The reaction O-H* + MoO2Cl2 → O-MoO2Cl* + HCl at a full inhibitor layer of tris(dimethylamino)(methyl)silane (bound by SiMe(NMe2)3 + H* → SiC5H15N2* + C2H7N; 1.4 per nm²), less one molecule per cell, on amorphous SiO2 with 4.1×10¹⁴ OH/cm² (1.45 nm² supercell) was studied in optB88-vdW//r2SCAN+rVV10 (remark: not checked against measurements; one patch of a glass that a learned potential made; the slab has a lower form), where its ETS − E(separated reactants) equals -0.18 eV, its activation energy Ea referenced to the adsorbed state equals 0.72 eV, its ΔEr for forming the adsorbed products from the non-interacting reactants equals -0.77 eV and its reaction energy from the separated reactants to the separated products equals -0.16 eV.